- Al3InP4 in No. 215, substitutional Ce impurity at the In site, an ordered alloy: r2SCAN distance from the Ce atom to its nearest neighbour, P (charge +1) 2.65 Å, displacement of the Ce atom from the lattice site (charge +1) 0.06 Å, distance from the Ce atom to its nearest neighbour, P (charge 0) 2.72 Å, displacement of the Ce atom from the lattice site (charge 0) 0.04 Å
- zinc-blende GaP in F-43m, Ce on Ga's site: HSE06 distance from the Ce atom to its nearest neighbour, P (charge +1) 2.65 Å, displacement of the Ce atom from the lattice site (charge +1) 0.90 Å, distance from the Ce atom to its nearest neighbour, P (charge 0) 2.63 Å, displacement of the Ce atom from the lattice site (charge 0) 0.98 Å